the aqueous cleavage of the Ge-Ge bond of Ge(SiH3)2(OH)-GeH3 (a cluster model of SiGe) by HF, 3 further explicit waters, etchant at 1 mol/L, direct path with no adduct by ωB97M-V/C-PCM//B3LYP-D4 (remark: this method missed its lab check; ωB97M-V's barriers for Ge and SiGe are far above those from measured etch rates) => effective activation Gibbs energy at 25 °C (maximum rise above the lowest preceding minimum, reactants included) 144.3 kJ mol⁻¹, log10 of the Eyring rate constant per bond (s⁻¹) at 25 °C and 1 M etchant -12.5
Si–Si cleavage through NH₃-assisted water attack on Si(OH)₃-SiH₃ (a molecular model of silicon) in aqueous solution, 3 further explicit waters, etchant at 1 mol/L, associative path by DLPNO-CCSD(T)/CBS//B3LYP-D4 plus ωB97M-V/SMD solvation (remark: this method missed its lab check) => effective activation Gibbs energy at 25 °C (maximum rise above the lowest preceding minimum, reactants included) 73.4 kJ mol⁻¹, log10 of the Eyring rate constant per bond (s⁻¹) at 25 °C and 1 M etchant -0.1
breaking of the Si–O bond in the SiO₂ model compound Si(OH)₃-OSiH₃ by ethanoic acid under aqueous conditions, 3 further explicit waters, etchant at 1 mol/L, an alternative to the lowest path found, associative path by r2SCAN-D4/SMD//B3LYP-D4 (remark: this method missed its lab check) => effective activation Gibbs energy at 25 °C (maximum rise above the lowest preceding minimum, reactants included) 78.0 kJ mol⁻¹
aqueous cleavage of the Si-Si bond of SiH-Si across the dimer of a nine-atom cage cut from Si(100) and capped with H (a cluster model of silicon) by water, 3 further explicit waters, in pure water, direct path with no adduct by PBE0-D3(BJ)/SMD//B3LYP-D4 (remark: this method missed its lab check) => effective activation Gibbs energy at 25 °C (maximum rise above the lowest preceding minimum, reactants included) 92.0 kJ mol⁻¹, log₁₀(k_TST/s⁻¹) per bond (pure H₂O, 25 °C) -3.3